amorphous SiO2 (4.1 OH/nm²), etch step (*O)2SiF2 + HF(g) → (*O)SiF3 + *OH (HF breaking the Si-O back bond, with a neighbouring group of the surface as the proton's relay), starting geometry around one Si atom: Si-F bonds of 1.58 and 1.58 Å, Si-O bonds of 1.59 and 1.61 Å, in a cell of 1.45 nm²
functional: ωB97M-V//r2SCAN+rVV10 with a CCSD(T) cluster correction
remark: r2SCAN+rVV10 missed its lab check on barriers; one patch of a glass that a learned potential made; one site of one small amorphous model; the surface is metastable, as it has a lower form
activation barrier (from the adsorbed state): 2.65 eV
transition-state energy (relative to the separated reactants): 2.10 eV